First-principles data

## La₂Ir₂Ga (Immm), 193Ir Mössbauer spectrum
r²SCAN results
Ir Mössbauer isomer shift with respect to iridium metal: 1.27 mm/s

## Ba₂IrO₄ (I4₁/acd), 193Ir Mössbauer spectrum
r²SCAN results
Ir Mössbauer isomer shift with respect to iridium metal: -1.43 mm/s